Simulation summary

At the Quantum ESPRESSO (PBE, equivalent core) level, a surface with H–Si(NH)–O–Si–OH dimers at an applied strain of +2% shows a N 1s binding energy shift of -1.14 eV and a Si 2p CLS (right atom) of 1.81 eV.